Simulation summary

| crystal | space group | case | functional | remark | defect formation energy with EF halfway between the VBM and CBM [eV] | ground-state defect charge for EF − EV = Eg/2 [e] |
|---|---|---|---|---|---|---|
| GaSb | - | substitutional Sn on the Sb site (SnSb), with the pure elements as reservoirs | r2SCAN+rVV10 with HSE06 band edges | an unsure finite-size correction; not checked against measurements | 0.55 | -1 |
| anatase TiO2 | I41/amd | Gd on Ti's site, with the pure elements as reservoirs | rev-vdW-DF2 with HSE06 band edges | the guest's 4f shell is frozen; not checked against measurements | 2.07 | -1 |